Calculated properties

At the GGA-PBEsol level, carbon on the boron site (CB) in cubic boron arsenide (neutral charge state with 1 unpaired electron) (remark: rough, as its electronic state depends on the k-points) shows a d(C–As) for the 4 closest As atoms of 2.07 angstrom. At the GGA-PBEsol level, C on Al's site in zinc-blende AlAs (F-43m) (charge +1) shows a d(C–As) for the 4 closest As atoms of 2.11 angstrom and a stretching force constant between carbon and each of its 4 nearest arsenic atoms of 4.3 eV/Å². At the r²SCAN level, carbon on the gallium site (CGa) in ZB gallium arsenide (net charge +1 e) shows a d(C–As) for the 4 closest As atoms of 2.11 angstrom and a stretching force constant between carbon and each of its 4 nearest arsenic atoms of 3.9 eV/Å².